First-principles data

The (11-20) surface of Hf2CoCuGe2 in R3m (6.2 Å film) was studied in DFT (r2SCAN) (remark: doubtful: it includes the strain energy of another functional's geometry), where its γ_surf equals 2.20 J/m².
A 2D form of epsilon-GaSe (3 layers thick) was studied in HSE06@PBE, where its computed min. direct gap equals 1.943 eV. Experiment gives bulk GaSe (ε, P-6m2) a smallest direct gap of 2.13 eV (single crystal, 4.2 K, magneto-optical absorption).
Within r2SCAN+D3(BJ)-ATM, chalcopyrite CuAlSe2(110) surface (10.0 Å slab) is found to have a γ_surf of 0.60 J/m².
Within DFT (PBE), cubic BaSnO3 in Pm-3m (remark: doubtful) is found to have a harmonic mean of the directional hole effective masses of 1.006 m_0.